Computed values

ordered Hf<sub>0.5</sub>Zr<sub>0.5</sub>O<sub>2</sub> (P2<sub>1</sub>, no. 4), Fe interstitial defect, an ordered alloy; r²SCAN; shortest Fe–O bond length, q = +5 1.81 Å; shortest Fe–O bond length, q = +4 1.82 Å; shortest Fe–O bond length, q = +3 1.84 Å; shortest Fe–O bond length, q = +1 1.91 Å; shortest Fe–O bond length, q = -1 1.93 Å; shortest Fe–O bond length, q = -2 1.89 Å
Zn2SnO4 (P4122), Fe on Sn's site; HSE (remark: this charge state isn't settled); shortest Fe–O bond length, q = -1 1.96 Å; displacement of Fe from the lattice site in charge state -1 0.06 Å